DFT results

Compound & Symmetry & Case & Functional & Result \\
\hline
Cu$_2$GeO$_3$ & No. 8 & - & DFT-HSE06 & atomic volume 11.0 Å³/atom \\
NO$_5$TiWY & No. 33 & (0 1 0) face & DFT-r2SCAN & γ$_{surf}$ 1.15 J/m² \\